{"compound": "monoclinic Ca2ScTcO6", "space_group": "P2_1/c, no. 14", "method": "r²SCAN", "site moments (Tc) [μB]": 1.12}
{"compound": "orthorhombic Sr4NiRuO8", "space_group": "Cmmm, no. 65", "method": "r2SCAN+U", "elastic constant (C44) [GPa]": 63.7, "elastic constant (C55) [GPa]": 50.1, "elastic constant (C66) [GPa]": 63.3}
{"compound": "tetragonal YMgSn", "space_group": "I4/mmm, no. 139", "method": "r²SCAN", "bulk modulus [GPa]": 61}
{"compound": "orthorhombic Ba2GaSi", "space_group": "Amm2, no. 38", "method": "r²SCAN", "elastic constant (C44) [GPa]": 17.9, "elastic constant (C55) [GPa]": 11.5, "elastic constant (C66) [GPa]": 32.0}
{"compound": "trigonal SrPuIrO6", "space_group": "P-31c, no. 163", "method": "HSE", "computed band gap [eV]": 1.27}
{"compound": "cubic Co4GaS8", "space_group": "F-43m, no. 216", "method": "r²SCAN", "reflectance (450 nm) [%]": 41, "reflectance (550 nm) [%]": 42, "reflectance (633 nm) [%]": 42, "reflectance (650 nm) [%]": 42}
{"compound": "monoclinic SrCr2F6", "space_group": "C2/m, no. 12", "method": "r2SCAN+U shifted to the HSE06 gap", "onset of direct absorption at 1 per μm [eV]": 3.93, "computed onset above band gap [eV]": 0.02, "onset of direct absorption at 10 per μm [eV]": 7.46, "direct absorption at 589 nm [per μm]": 0.00, "efficiency of an ideal solar cell 0.5 μm thick by direct absorption [%]": 0.1}
{"compound": "tetragonal Ca2Ni5C3", "space_group": "P4/mbm, no. 127", "method": "r²SCAN", "reflectance (450 nm) [%]": 43, "reflectance (550 nm) [%]": 48, "reflectance (633 nm) [%]": 54, "reflectance (650 nm) [%]": 56}
{"compound": "trigonal TlPbNpBr6", "space_group": "P-31c, no. 163", "method": "r2SCAN+U", "quadrupole coupling size (Br) [MHz]": 82.7, "highest NQR line (Br) [MHz]": 42.6}
{"compound": "RbS2AtO8", "space_group": "C2/m", "method": "r²SCAN", "volume [Å³ per atom]": 17.9}
{"compound": "tetragonal La4Mg", "space_group": "I4/mmm, no. 139", "method": "r²SCAN", "net magnetic moment [μB per atom]": 0.13}
{"compound": "monoclinic Sc2AlGe", "space_group": "P2_1/m, no. 11", "method": "r²SCAN", "formation energy [eV per atom]": -0.69}
{"compound": "BaSrS2", "space_group": "P4/mmm", "method": "r2SCAN+rVV10", "mean electron effective mass [electron masses]": 0.44}
{"compound": "tetragonal CoPt9Sn2", "space_group": "P4/mmm, no. 123", "method": "r²SCAN", "formation energy [eV per atom]": -0.29}
{"compound": "La3O3Cl", "space_group": "R-3", "method": "r²SCAN", "volume [Å³ per atom]": 21.8}
{"compound": "monoclinic Li2PbSnSeS3", "space_group": "Cm, no. 8", "method": "r²SCAN", "formation energy [eV per atom]": -0.93}
{"compound": "orthorhombic Ba2Au3P", "space_group": "Pmm2, no. 25", "method": "r²SCAN", "states at Fermi level with spin-orbit coupling [per eV per atom]": 0.34}
{"compound": "tetragonal Fe3Co", "space_group": "P4/nmm, no. 129", "method": "r²SCAN", "states at the Fermi level [per eV per atom]": 0.38}
{"compound": "rhombohedral FeCrF6", "space_group": "R-3, no. 148", "method": "r2SCAN+U", "bulk over shear modulus": 0.84, "longitudinal sound speed [km/s]": 4.93, "transverse sound speed [km/s]": 3.34, "mean sound speed [km/s]": 3.65, "Debye temperature [K]": 473, "minimum lattice thermal conductivity [W/(m K)]": 1.2}
{"compound": "tetragonal Rb2ReClF5", "space_group": "I4mm, no. 107", "method": "r²SCAN", "net magnetic moment [μB per atom]": 0.00}
{"compound": "Hf3IrGa3", "space_group": "Cmcm", "method": "r²SCAN", "states at the Fermi level per eV per atom of its element (Hf 5d)": 0.78, "states at the Fermi level per eV per atom of its element (Ir 5d)": 0.48, "states at the Fermi level per eV per atom of its element (Ga 4s)": 0.015, "states at the Fermi level per eV per atom of its element (Ga 4p)": 0.18}
{"compound": "trigonal TiVC", "space_group": "P3m1, no. 156", "method": "r²SCAN", "interband ε2 (3 eV)": 20, "interband ε2 (5 eV)": 8.7}
{"compound": "monoclinic AgAu4Sn", "space_group": "C2/m, no. 12", "method": "r²SCAN", "states at the Fermi level [per eV per atom]": 0.30}
{"compound": "tetragonal YRuSi3", "space_group": "I4mm, no. 107", "method": "r²SCAN", "field gradient Vzz (Y) [×10²¹ V/m²]": 2.06, "field gradient's asymmetry (Y)": 0.00, "field gradient Vzz (Ru) [×10²¹ V/m²]": -2.63, "field gradient's asymmetry (Ru)": 0.00, "quadrupole coupling size (Ru) [MHz]": 29.2, "highest NQR line (Ru) [MHz]": 8.76}
{"compound": "orthorhombic Sr3Sn2O7", "space_group": "Cmcm, no. 63", "method": "r2SCAN shifted to the HSE06 gap", "onset of direct absorption at 1 per μm [eV]": 4.45, "computed onset above band gap [eV]": 0.35, "onset of direct absorption at 10 per μm [eV]": 5.08, "direct absorption at 589 nm [per μm]": 0.00, "efficiency of an ideal solar cell 0.5 μm thick by direct absorption [%]": 0.0}
{"compound": "hexagonal Y2Ni3Al", "space_group": "P6_3/mmc, no. 194", "method": "r²SCAN", "states at the Fermi level per eV per atom of its element (Y 4d)": 0.64, "states at the Fermi level per eV per atom of its element (Ni 3d)": 0.54, "states at the Fermi level per eV per atom of its element (Al 3p)": 0.87}
{"compound": "monoclinic CaV3O(PO4)3", "space_group": "P2_1, no. 4", "method": "r2SCAN+U", "density [g/cm³]": 3.41}
{"compound": "tetragonal ScCoNi2C", "space_group": "P4/mmm, no. 123", "method": "r²SCAN", "states at the Fermi level [per eV per atom]": 0.38}
{"compound": "monoclinic Ca3Fe2Ni4", "space_group": "C2/m, no. 12", "method": "r²SCAN", "plasma frequency [eV]": 2.28, "rms Fermi velocity [×10⁵ m/s]": 2.53, "resistivity times mean free path [×10⁻¹⁶ Ω m²]": 28.2, "lowest plasma frequency [eV]": 1.18, "highest plasma frequency [eV]": 2.89, "resistivity times mean free path along best axis [×10⁻¹⁶ Ω m²]": 19.9}
{"compound": "cubic lanthanum hexaboride", "space_group": "Pm-3m, no. 221", "method": "r²SCAN", "nearest neighbours (B–B) [Å]": 1.66, "nearest neighbours (La–B) [Å]": 3.05}
{"compound": "BaCo2P2", "space_group": "I4/mmm", "method": "r²SCAN", "log moment slope with log volume": 1.72, "hydrostatic bulk modulus [GPa]": 89.3}
{"compound": "Mg2Pd5Pt", "space_group": "Pbam", "method": "r²SCAN", "states at the Fermi level [per eV per atom]": 0.88}